* PdGa3Sn [P21/m]: DFT-r2SCAN abs. cross section per particle volume (small sphere in water, 400–700 nm) 7.4 μm²/μm³, abs. cross section per particle volume (small sphere in water, 700–1350 nm) 2.3 μm²/μm³
* Pd8Bi4Se [Pmm2]: DFT-r2SCAN abs. cross section per particle volume (small sphere in water, 400–700 nm) 17 μm²/μm³, abs. cross section per particle volume (small sphere in water, 700–1350 nm) 4.3 μm²/μm³
* HfVZn4 [F-43m]: DFT-r2SCAN abs. cross section per particle volume (small sphere in water, 400–700 nm) 11 μm²/μm³, abs. cross section per particle volume (small sphere in water, 700–1350 nm) 3.9 μm²/μm³
* Pd2Cu9Au [P4/mmm]: DFT-r2SCAN abs. cross section per particle volume (small sphere in water, 400–700 nm) 22 μm²/μm³, abs. cross section per particle volume (small sphere in water, 700–1350 nm) 3.7 μm²/μm³
* Ga2Au2Ca5 [Cmce]: DFT-r2SCAN abs. cross section per particle volume (small sphere in water, 400–700 nm) 38 μm²/μm³, abs. cross section per particle volume (small sphere in water, 700–1350 nm) 7.3 μm²/μm³
* Ru [P63/mmc]: DFT-r2SCAN abs. cross section per particle volume (small sphere in water, 400–700 nm) 5.5 μm²/μm³, abs. cross section per particle volume (small sphere in water, 700–1350 nm) 2.1 μm²/μm³
* ZrLa4As5 [I4]: r²SCAN+rVV10 abs. cross section per particle volume (small sphere in water, 400–700 nm) 12 μm²/μm³, abs. cross section per particle volume (small sphere in water, 700–1350 nm) 3.5 μm²/μm³
* Ni2Hf2Mg3 [Cmmm]: DFT-r2SCAN abs. cross section per particle volume (small sphere in water, 400–700 nm) 17 μm²/μm³, abs. cross section per particle volume (small sphere in water, 700–1350 nm) 4.2 μm²/μm³
* In8RhY2 [P4/mmm]: DFT-r2SCAN abs. cross section per particle volume (small sphere in water, 400–700 nm) 14 μm²/μm³, abs. cross section per particle volume (small sphere in water, 700–1350 nm) 4.0 μm²/μm³
* Sn2RhNiSr [P4/nmm]: DFT-r2SCAN abs. cross section per particle volume (small sphere in water, 400–700 nm) 26 μm²/μm³, abs. cross section per particle volume (small sphere in water, 700–1350 nm) 5.3 μm²/μm³
* PtY2Si3 [P6/mmm]: DFT-r2SCAN abs. cross section per particle volume (small sphere in water, 400–700 nm) 13 μm²/μm³, abs. cross section per particle volume (small sphere in water, 700–1350 nm) 4.9 μm²/μm³
* Pd5Cu2Al [Pbam]: DFT-r2SCAN abs. cross section per particle volume (small sphere in water, 400–700 nm) 19 μm²/μm³, abs. cross section per particle volume (small sphere in water, 700–1350 nm) 4.4 μm²/μm³
* Ni2Mg2Ge [Immm]: DFT-r2SCAN abs. cross section per particle volume (small sphere in water, 400–700 nm) 20 μm²/μm³, abs. cross section per particle volume (small sphere in water, 700–1350 nm) 6.2 μm²/μm³
* Zr6TiBi2 [P-62m]: DFT-r2SCAN abs. cross section per particle volume (small sphere in water, 400–700 nm) 14 μm²/μm³, abs. cross section per particle volume (small sphere in water, 700–1350 nm) 4.0 μm²/μm³
* Ga2ZnPd4Ca [R-3m]: DFT-r2SCAN abs. cross section per particle volume (small sphere in water, 400–700 nm) 31 μm²/μm³, abs. cross section per particle volume (small sphere in water, 700–1350 nm) 4.5 μm²/μm³
* RhLa2Ca2 [P4/mmm]: DFT-r2SCAN abs. cross section per particle volume (small sphere in water, 400–700 nm) 30 μm²/μm³, abs. cross section per particle volume (small sphere in water, 700–1350 nm) 6.7 μm²/μm³
* Al2Pd2Ir [Cmmm]: DFT-r2SCAN abs. cross section per particle volume (small sphere in water, 400–700 nm) 19 μm²/μm³, abs. cross section per particle volume (small sphere in water, 700–1350 nm) 7.0 μm²/μm³
* Cr2NbP [Cmcm]: DFT-r2SCAN abs. cross section per particle volume (small sphere in water, 400–700 nm) 12 μm²/μm³, abs. cross section per particle volume (small sphere in water, 700–1350 nm) 4.5 μm²/μm³
* CuPtRh2 [R3m]: DFT-r2SCAN abs. cross section per particle volume (small sphere in water, 400–700 nm) 9.6 μm²/μm³, abs. cross section per particle volume (small sphere in water, 700–1350 nm) 1.8 μm²/μm³
* SnRh3La2Ge4 [P-4m2]: DFT-r2SCAN abs. cross section per particle volume (small sphere in water, 400–700 nm) 17 μm²/μm³, abs. cross section per particle volume (small sphere in water, 700–1350 nm) 6.6 μm²/μm³
* MnRhO4 [Cmmm]: r²SCAN+U abs. cross section per particle volume (small sphere in water, 400–700 nm) 11 μm²/μm³, abs. cross section per particle volume (small sphere in water, 700–1350 nm) 3.2 μm²/μm³
* Ga5CoU [P4/mmm]: DFT-r2SCAN abs. cross section per particle volume (small sphere in water, 400–700 nm) 11 μm²/μm³, abs. cross section per particle volume (small sphere in water, 700–1350 nm) 3.9 μm²/μm³
* IrMgSr2 [R3m]: r²SCAN+rVV10 abs. cross section per particle volume (small sphere in water, 400–700 nm) 27 μm²/μm³, abs. cross section per particle volume (small sphere in water, 700–1350 nm) 9.3 μm²/μm³
* ZnNiCaBa [R3m]: r²SCAN+rVV10 abs. cross section per particle volume (small sphere in water, 400–700 nm) 31 μm²/μm³, abs. cross section per particle volume (small sphere in water, 700–1350 nm) 6.9 μm²/μm³